Computed values

Compound; Symmetry; System; Method; Remark; Result
RuAl(110)/FE-Hf0.5Zr0.5O2(001) (Pca2_1)/RuAl(110) junction at zero bias (short circuit); -; 8 cation planes thick, ordered alloy, CsCl-type RuAl strained to fit the film, abrupt single-domain model, polarization counted from cubic fluorite, with 1 O removed for each outermost cation at its top interface, polarized away from the top interface, planes counted from the interface that the polarization points away from; r2SCAN+rVV10; not checked against measurements; "average cation charge from Bader analysis in cation layer 1 2.22 e; average cation charge from Bader analysis in cation layer 2 2.66 e; average cation charge from Bader analysis in cation layer 3 2.67 e; average cation charge from Bader analysis in cation layer 4 2.67 e; average cation charge from Bader analysis in cation layer 5 2.67 e; average cation charge from Bader analysis in cation layer 6 2.67 e"
gas-phase ligand exchange Ni(CH2CHCH2)Cp + SiF4 → NiCpF + SiF3CH2CHCH2; -; -; ωB97M-V//ωB97X-D3(BJ); "not checked against measurements; spin-contaminated"; H(TS) − ΣH(isolated starting reactants) at 298 K for step 1 of 2 on the singlet path 122.6 kJ/mol
fluorinated (1-102) surface of α-Al2O3, with 8.2 terminal and 8.2 bridging F per nm²; -; recoil ejection of O from the surface, kick along the outward normal to the O atom, which has 4 O-Al bonds to the surface and lies 2.41 Å below the highest atom, 1.22 nm² cell at 0 K; r2SCAN+rVV10 on r2SCAN geometries; not checked against measurements; unrelaxed binding energy of O (cost of removal as a neutral atom, all atoms fixed) 10.58 eV
monoclinic ZrO2; P21/c; F on O's site next to Ga on Zr's site, charge -1, spin 1/2, on the O site with 3 Zr at a mean 2.09 Å, about C1 symmetry, nucleus: F with 2 Zr at 2.09 to 2.21 Å, part of the defect, 2.43 Å from the atom with the most spin; r2SCAN on HSE06 geometries; this charge is never the stable one; spin density integrated over the atom's Voronoi cell 0.043 electrons
a single Cu adatom at an A step (with a square microfacet) of Mg(0001); -; -; transition-state theory on r2SCAN+rVV10; "this method missed its lab check on barriers; the adatom is metastable, as it's lower once it enters or rearranges the surface"; "hopping rate per path for step descent at 25 °C 2.8e+06 s⁻¹; hopping rate per path for step descent at 100 °C 4.4e+07 s⁻¹; hopping rate per path for step descent at 250 °C 1e+09 s⁻¹; hopping rate per path for step descent at 400 °C 5.8e+09 s⁻¹"
substitutional fluorine impurity (F_O) in amorphous In-Ga-Zn-O of composition In:Ga:Zn = 1:1:4; -; at an O site originally bonded to Zn at 1.99 Å, Zn at 2.03 Å, Zn at 2.04 Å, Zn at 2.09 Å; HSE06 hybrid DFT; "a learned potential made the glass; not checked against measurements; one site in one model"; Fermi level, counted upwards from the conduction band minimum, at which the ion takes two electrons and parts into a neutral O vacancy and a distant ion (charge +1) 0.81 eV
HSi(NMe2)3 on the clean Al(111) surface; -; coverage 0.91 per nm², intact; r2SCAN+rVV10; -; "shortest nonbonded H···Al distance between adsorbate H and surface Al 2.27 Å; largest change in d(Si–H) from the free to the adsorbed molecule 0.022 Å"
anatase TiO2 with 2 La for Ti and 1 W for Ti in 16 formula units; -; lowest arrangement found, stress-free, space group P1; DFT (PBEsol); not checked against measurements; theoretical E_gap 2.07 eV
elemental silicon-I; -; Te substitutional complexed with a Sn substitutional (Te_Si–Sn_Si), in its lowest form at each charge; HSE06 hybrid DFT; -; "Ω_rel for q = +1 with EF at the valence-band maximum 23.2 Å^3; defect relaxation volume in charge state +1 at EF = E_CBM 20.4 Å^3; change in formation energy per unit tensile biaxial strain in the (001) plane for charge state +1 with the Fermi level at the valence band maximum -179 meV/%; strain sensitivity of the defect formation energy under [110] uniaxial tensile stress, signed minimum over orientations (q = +1, Fermi level at VBM) -100 meV/%; upper limit over orientations of the formation energy vs. tensile strain slope, uniaxial stress along [110], charge +1, Fermi energy at the valence band edge -67 meV/%"
gaseous SeCl(OtBu); -; name: (tert-butoxo)chloroselenium; binary-encounter-Bethe (BEB) theory on G0W0 levels//ωB97X-D3(BJ); this method missed its lab check; maximum of the total ionization cross section σ_ion(E) for electron collisions 20.8 Å²
Ta–O bond cleavage in TaO(OH)2-OTaO(OH)2 (a cluster model of Ta2O5) by HF in aqueous solution; -; 4 further explicit waters, etchant at 1 mol/L, a path on which the metal first binds the new group; ωB97M-V/C-PCM//B3LYP-D4; "this method missed its lab check; includes the metal's uptake of water; the metal may hold too few waters; forms with a further bridge, which can be much lower, were left out"; "G(reactant complex) − G(separated reactants) at 25 °C -142.4 kJ/mol; G(TS1) − G(separated reactants) for Ta–F bond formation with H transfer at 25 °C -119.6 kJ/mol; ΔG(INT1) at 25 °C relative to separated reactants (scissile bond intact, incoming non-water ligand coordinated to the metal) -189.7 kJ/mol; free energy of the second transition state (2 hydrogen transfers) with respect to the isolated reactants at 25 °C -111.4 kJ/mol; ΔG(IM2) relative to isolated reactants (bond unbroken, new metal-bound group other than H₂O, T = 25 °C) -157.6 kJ/mol; Gibbs energy ΔG of the post-reactive complex relative to the reactants at infinite separation (25 °C) -153.6 kJ/mol"
PF3(ads) on Ni2Al3(10-11) with Al termination; -; -; optB88-vdW//rev-vdW-DF2; "the same calculation in rev-vdW-DF2 missed its lab check; an adsorbate has partly split; some starts fell apart, so it may be short-lived"; "surface binding energy of the adsorbate, Eb (negative if bound) -1.91 eV; formation energy relative to HF(g), PH3(g) and H2(g) -3.45 eV"
polar orthorhombic (Pca21) Hf0.5Zr0.5O2 with Sn on 6.25% of the cation sites; -; (001) film at 0% biaxial strain, one quasi-random Hf15Zr15Sn2O64 cell; r2SCAN+rVV10; -; average polar anion displacement relative to the fluorite structure 0.280 Å
α-cristobalite SiO2(101) with 4.9 single silanols per nm²; -; reaction O-H* + AlH3(NMe3) → O-AlH2(NMe3)* + H2 (first ligand exchange), 1.63 nm² cell; RPBE//r2SCAN+rVV10; r2SCAN+rVV10 missed its lab check on barriers; "ΔE‡, largest minimum-to-saddle rise 0.65 eV; saddle-point energy relative to the reactant asymptote 0.56 eV; backward barrier, taken as the largest minimum-to-saddle rise 1.76 eV"
Ti(CH3)Cl3* on Si-terminated C54-TiSi2(111) with 3.7 preadsorbed N(CH3)2* per nm²; -; 1.36 nm² cell; RPBE//rev-vdW-DF2; a rough estimate, and no saddle; penetration energy of the molecule through the preadsorbed layer vs. gas phase 1.89 eV
hafnon (hafnium orthosilicate); -; Hf-site Zn (Zn_Hf), net spin 1 μB at charge -1 and 0 μB at charge -2; r2SCAN meta-GGA; "one charge is never the lowest (negative U); less sure for a partly filled level; such values missed their lab check"; "energy of the effective phonon mode at charge -1, 1D configuration coordinate for the -1/-2 transition 21 meV; lattice relaxation energy in charge state -2, starting from the relaxed structure of charge state -1 0.56 eV; electron–phonon coupling strength (Huang–Rhys factor) in charge state -2, from the geometry of charge state -1 12; energy of the effective phonon mode at charge -2, 1D configuration coordinate for the -1/-2 transition 30 meV; luminescence band width at 0 K for capture of an electron by the defect with charge -1 0.47 eV"
β-Ga2O3; C2/m; S on O's site, charge +3, spin 1/2, on the O site with 3 Ga at a mean 1.91 Å, about C1 symmetry, nucleus: O with 1 S at 1.58 Å and 1 Ga at 2.02 Å, 1.58 Å from the atom with the most spin; PBEsol on HSE06 geometries; this charge is never the stable one; "a_iso(¹⁷O) -8.66 MHz; electron–nuclear dipolar coupling constant T for ¹⁷O (A∥ = A_iso + 2T) -27.6 MHz; electric quadrupole interaction constant eQV_zz/h of O-17 -8.59 MHz; spin density integrated over the atom's Voronoi cell 0.162 electrons"
Si-Br cleavage reaction between the HF2⁻ anion and halogen-etched silicon in aqueous media (cluster model: Si(SiH3)3-Br); -; 4 further explicit waters, etchant at 1 mol/L, associative path; ωB97M-V/SMD//B3LYP-D4; "this method missed its lab check; rough, as its top isn't a saddle"; "gas-phase electronic energy term in the Gibbs free energy barrier ΔG‡ at 25 °C -81.6 kJ/mol; continuum solvation component of the Gibbs free energy barrier at 25 °C 41.6 kJ/mol; ZPE correction to the activation free energy at 25 °C 8.0 kJ/mol; thermal enthalpy contribution to the Gibbs free energy of activation at 25 °C 4.9 kJ/mol; ΔG‡ − ΔH‡ at 25 °C (entropic term, −TΔS‡) 43.3 kJ/mol"
monoclinic hafnium dioxide; -; O-site S complexed with Hf-site Ca (S_O–Ca_Hf), charge +1, spin 1/2, on the O site with 3 Hf at a mean 2.08 Å, about C1 symmetry, nucleus: S with 1 O at 1.64 Å, 2 Hf at 2.50 to 2.60 Å and 1 Ca at 2.68 Å, part of the defect and with the most spin; r2SCAN on HSE06 geometries; "this charge is never the stable one; the isotropic part lacks core polarization"; "isotropic component of the sulfur-33 hyperfine interaction 195 MHz; anisotropic ³³S hyperfine parameter b (A∥ = a + 2b) 49.8 MHz"
A-type lanthanum(III) oxide; -; O vacancy complexed with La-site Hf (V_O–Hf_La), charge -3, spin 1, on the O site with 4 La at a mean 2.39 Å, about Cs symmetry, nucleus: La with 6 O at 2.40 to 3.03 Å, 3.69 Å from the atom with the most spin, mean of 2 alike; PBEsol on HSE06 geometries; "hardly checked against measurements for such a metal; the ground state is unsure; the orbital term is left out, and may be large; the isotropic part lacks core polarization"; "isotropic hyperfine constant a_iso of ¹³⁹La 75.7 MHz; anisotropic ¹³⁹La hyperfine coupling constant b (A∥ = a + 2b) 9.00 MHz"
bare Ge(001)-2×1; -; "band of the bend of SiH bonded to two Cl and Ge (the lower in wavenumber of 2 such; one mode per cell) at the reacting site after the step SiH2Cl2(g) → SiHCl2* + H* (at the two atoms of one dimer (bare Ge and bare Ge)), 2.6 nm² cell"; r2SCAN+rVV10; the product may have lower forms; "wave number (harmonic) 735 cm-1; ω_harm (D in place of H) 559 cm-1"
further O atom added to Rh(211) with an existing O coverage of 5.6 atoms nm⁻²; -; 1.78 nm² cell; optB88-vdW//rev-vdW-DF2; "the same calculation in rev-vdW-DF2 missed its lab check on clean surfaces; the layer rearranges into a higher form than its reference, and a lower one may exist"; reaction energy of formation from gaseous H2O and gaseous H2 0.76 eV
reaction Al(CH3CH(CH2)CH3)3* → Al(CH3CH(CH2)CH3)2* + CH3CH(CH2)CH3* on Al/Sc-terminated Al3Sc(111) precovered with 2.5 (Cp) per nm²; -; 2.03 nm² cell; rev-vdW-DF2; "this method missed its lab check on clean surfaces' barriers; the surface itself rearranges; any barrier to entering the layer is left out"; transition-state energy referenced to the vapor-phase reactant -0.21 eV
amorphous In-Zn-O with In:Zn = 1:2; -; O atom (neighbours Zn at 1.97 Å (which has 4 O), Zn at 1.98 Å (4 O), In at 2.10 Å (6 O), In at 2.27 Å (6 O)), defect-free, quenched sample 5, 1 eV broadening, energy scale calibrated to ZnO's measured peak; r2SCAN with a full core hole; "not checked against measurements; a learned potential made the glass"; "cross section at the 1st of 4 maxima in the O K-edge NEXAFS spectrum 0.99 Mb; O K-edge absorption cross section at the 2nd of 4 peaks 0.90 Mb; oxygen K-edge X-ray absorption cross section at peak 3 of 4 0.90 Mb; σ_abs at the 4th of 4 O K-edge maxima 0.39 Mb"